r²SCAN gives InRuCo2C in P4/mmm a unscreened plasma energy of free electrons of 2.52 eV, a least unscreened plasma energy over polarisations of 2.18 eV, a lowest plasmon of 15.60 eV, a sunlight absorbed by an opaque piece of 48 %, a daylight through a 10 nm film of 27 % and a width of hyperbolic range of 0.00 eV.

r²SCAN predicts that Sn2La6CO in Fm-3m has a mean Bader basin volume (La) of 25.0 Å³, a mean Bader basin volume (Sn) of 45.8 Å³, a mean Bader basin volume (C) of 16.8 Å³ and a mean Bader basin volume (O) of 13.2 Å³.

r²SCAN+rVV10 gives Rb3K3PbBr8 in R-3m an electrons per atom (filled shells, Rb 4p) of 6.0, a band centre from the valence band top (filled shells, Rb 4p) of -9.41 eV, an electrons per atom (filled shells, K 3p) of 6.0, a band centre from the valence band top (filled shells, K 3p) of -12.08 eV, an electrons per atom (filled shells, Pb 6s) of 2.0 and a band centre from the valence band top (filled shells, Pb 6s) of -6.11 eV.

r²SCAN with spin–orbit coupling predicts that Nb2Tl4S11 in P-1 has a valence spin splitting of 0.00 meV, a valence spin splitting coefficient α of 0.00 eV Å, a conduction spin splitting of 0.00 meV and a conduction spin splitting coefficient α of 0.00 eV Å.

r²SCAN gives NaCuPS4 in I4/mcm an electron density of states mass of 5.1 m_e, an effective density of conduction states at 300 K of 2.9e+20 per cm³, a distance to the next conduction band of its spin of 0.00 eV, a hole mass of 0.77 m_e, a hole density of states mass of 3.6 m_e and an effective density of valence states at 300 K of 1.7e+20 per cm³.

r²SCAN+rVV10 shifted to the HSE06 gap gives CdBa2As2 in Cmc21 a refractive index at long wavelengths of 3.06, an electronic permittivity of 9.37, a refractive index at 589 nm of 3.72, a birefringence at long wavelengths of 0.016, a birefringence at 589 nm of 0.264 and an onset of direct absorption at 1 per μm of 1.29 eV.

r²SCAN+U+rVV10 gives WF5 in C2/c an elastic constant (C44) of 12.1 GPa, an elastic constant (C55) of 23.5 GPa, an elastic constant (C66) of 12.7 GPa, an elastic constant (C15) of -8.6 GPa, an elastic constant (C25) of 1.7 GPa and an elastic constant (C35) of -24.3 GPa.

r²SCAN+U shifted to the HSE06 gap gives CoAu2F8 in P21/c an onset of direct absorption at 1 per μm of 2.90 eV, a calculated onset above band gap of 0.00 eV, an onset of direct absorption at 10 per μm of 3.36 eV, a direct absorption at 589 nm of 0.00 per μm and an efficiency of an ideal solar cell 0.5 μm thick by direct absorption of 5.7 %.